Cs4Na2Li2TeSe3 [Fmm2] | PET-OMat-S (machine-learned potential) | E_form -1.1 eV per atom
NdRh2Pt3 [Cmmm] | HSE | total magnetic moment per atom 0.5 μB/atom
TaNb2Ru6Pt3 [C2/m] | r²SCAN | atomic volume 15 Å³/atom
BaHOBr [P63mc] | vdW-DF2 | calculated lowest direct band-gap energy E_dir 4.179 eV
Ba2ZnO2Cl2 [C2/m] | r2SCAN+D3(BJ)-ATM | frequency of the lowest Γ-point optical mode (negative values denote imaginary frequencies) 79.01 cm⁻¹ | mean clamped-ion dielectric constant 3.304 | n∞ (orientational average) 1.818
TiCu2Al [Fm-3m], +2% biaxial strain in the (110) plane, other dimensions held | r²SCAN | DOS near EF (about ±0.2 eV) 0.416 states/eV per atom | ⟨vF⟩ 5.143 10⁵ m/s | total energy per atom referenced to zero strain 11.22 meV atom⁻¹ | avg. in-plane stress (+ = tension) 6.401 GPa
MgAs2 [I4122], at 3 gigapascals | GGA-PBEsol | atomic volume 22 Å³/atom
Sc6InGa2S3 [C2/m] | LDA | calculated Eg 0.0 eV
NaLi3Be2TeS3 [Cm] | r2SCAN+rVV10 | E_form -1.2 eV per atom
RuNiSi2 [Cm] | MACE-MPA-0 (machine-learned potential) | frequency of the lowest Γ-point optical mode (negative values denote imaginary frequencies) 106.9 cm⁻¹
Hf3TiRh4As4 [P-43m] | HSE | E_form -1.2 eV per atom
Li2YGaTe4 [I-4] | PET-OMat-S (machine-learned potential) | bulk modulus 23 GPa
PdIn2 [Fm-3m] | GGA-PBEsol | DOS near EF (about ±0.4 eV) 0.391 states/eV per atom | GH 26.88 GPa | modulus of elasticity (Hill average) 73.46 GPa | single-crystal elastic constant C11 124.9 GPa | single-crystal elastic constant C12 74.99 GPa | single-crystal elastic constant C44 28.24 GPa
Ga2NAs [P-4m2] | optPBE-vdW | atomic volume 17 Å³/atom
Mn2PtSn [F-43m] | PBEsol+SOC (remark: not the ground state) | total magnetic moment per atom 1.8 μB/atom
HfTiVInC [Pmmm] | r²SCAN (remark: doubtful: the cell and its end members may not have kept one structure) | formation energy referenced to the P4/mmm phases of HfTi2InC and HfV2InC -22.68 meV atom⁻¹